Computed values

Calculations on orthorhombic EuPtGaSn (space group Cmc21) with DFT (r2SCAN) yield a largest atomic moment of 6.79 μB, a magnetisation of 0.92 T, a size of the spin polarisation at Fermi level of 43 % and a lead of parallel spins over the best other order of 1 meV per magnetic atom.
With DFT (r2SCAN), we obtain for CaRhPdB2 (space group F222) a net magnetic moment of 0.0 μB/atom.
With DFT (r2SCAN), we obtain for NaBaCeBiO6 (space group F-43m) a density of 6.35 g/cm³, an energy above competing phases of 77 meV/atom and a cohesive energy of 4.98 eV/atom.
With DFT (r2SCAN), we obtain for ScW7 (space group Im-3m) a density of 17.10 g/cm³, an energy above competing phases of 135 meV/atom, a cohesive energy of 7.34 eV/atom and a states at Fermi level of 0.62 per eV per atom.